Simulation summary

r2SCAN+rVV10 run on 4-layer stack of BN in Ab Bc Ab Bc stacking, sites lettered from the bottom, anions in capitals, in an applied vertical field D/ε0, positive upward, atoms held fixed, steps are vacuum above minus below, without the applied field's own drop (remark: not checked against measurements) finished: Δφ (D/ε_0 = 2 V/nm) = 1761.0 mV